r²SCAN with half a core hole gives an O atom (neighbours Ga at 1.89 Å (which has 4 O), In at 2.03 Å (4 O), Zn at 2.09 Å (4 O); 2.01 Å from the defect) at an O vacancy (charge 0; the missing O was bonded to 1 In, 2 Ga and 1 Zn; nearest metals Zn at 1.7 Å, Ga at 1.8 Å, Ga at 1.9 Å, In at 2.5 Å and Zn at 3.7 Å) in InGaZnO<sub>4</sub> (amorphous, low density, 5.24 g/cm³) (broadened by 1 eV, energy scale aligned to the experimental peak of ZnO) (remark: not checked against measurements; a learned potential made the glass) a peak cross-section of the O K-edge absorption (1st of 4 peaks) of 0.87 Mb, a peak cross-section of the O K-edge absorption (2nd of 4 peaks) of 0.91 Mb, a peak cross-section of the O K-edge absorption (3rd of 4 peaks) of 0.71 Mb and a peak cross-section of the O K-edge absorption (4th of 4 peaks) of 0.51 Mb.